orthorhombic MnLaCsS$_{3}$ (Cmcm, orthorhombic) by r2SCAN+rVV10 -> energy of formation -1.83 eV per atom
triclinic CrAl$_{2}$S$_{4}$ (P$\bar{1}$, triclinic) by r2SCAN -> energy of formation -1.11 eV per atom
Hf4SnAsN2 (P-6m2) by r2SCAN -> energy of formation -1.24 eV per atom
monoclinic AuAgMg$_{4}$ (C2/m, monoclinic) by r2SCAN -> energy of formation -0.30 eV per atom
monoclinic Zn$_{4}$Pt$_{2}$Ca$_{3}$ (C2/m, monoclinic) by r2SCAN -> energy of formation -0.61 eV per atom
monoclinic Mn$_{2}$SO$_{6}$H$_{2}$ (C2/c, monoclinic) by r2SCAN+U -> energy of formation -1.71 eV per atom
triclinic Ca$_{5}$As$_{2}$ (P$\bar{1}$, triclinic) by r2SCAN+rVV10 -> energy of formation -0.94 eV per atom
rhombohedral Ca$_{8}$AsP$_{3}$Br$_{4}$ (R$\bar{3}$m, rhombohedral) by r2SCAN+rVV10 -> energy of formation -1.80 eV per atom
monoclinic Pd$_{6}$Ni$_{2}$V (C2/m, monoclinic) by r2SCAN -> energy of formation -0.10 eV per atom
NiAs-type CrTe by r2SCAN -> energy of formation -0.37 eV per atom
Zr8S3 (C2/m) by r2SCAN -> energy of formation -1.01 eV per atom
monoclinic InRhY$_{4}$Ge$_{4}$ (C2/m, monoclinic) by r2SCAN -> energy of formation -0.95 eV per atom
monoclinic Pb$_{2}$Zn$_{3}$P$_{2}$O$_{14}$Te$_{2}$ (P2$_{1}$/c, monoclinic) by r2SCAN -> energy of formation -1.77 eV per atom
AgCuHgGeTe4 (I-4) by r2SCAN+rVV10 -> energy of formation -0.10 eV per atom
Ba2MgAg2 (C2/m) by r2SCAN -> energy of formation -0.22 eV per atom
triclinic TbPSe$_{4}$ (P$\bar{1}$, triclinic) by r2SCAN+rVV10 -> energy of formation -0.99 eV per atom
tetragonal Ba$_{7}$Sb$_{3}$O$_{2}$ (I4/mmm, tetragonal) by r2SCAN+rVV10 -> energy of formation -1.81 eV per atom
Rb2CdP2Se6 (P21/c) by r2SCAN+rVV10 -> energy of formation -0.74 eV per atom
orthorhombic Zn$_{2}$SrBa (Pmc2$_{1}$, orthorhombic) by r2SCAN -> energy of formation -0.18 eV per atom
cubic IrTaSi (F$\bar{4}$3m, cubic) by r2SCAN -> energy of formation -0.83 eV per atom
triclinic Cr$_{3}$Ca$_{5}$O$_{13}$ (P1, triclinic) by r2SCAN+U -> energy of formation -2.63 eV per atom
tetragonal Cu$_{2}$ErSi$_{2}$ (I4/mmm, tetragonal) by r2SCAN -> energy of formation -0.63 eV per atom
orthorhombic NbGd$_{3}$O$_{4}$S$_{3}$ (Pna2$_{1}$, orthorhombic) by r2SCAN -> energy of formation -2.95 eV per atom
orthorhombic NbBa$_{3}$P$_{4}$ (Pnma, orthorhombic) by r2SCAN+rVV10 -> energy of formation -1.16 eV per atom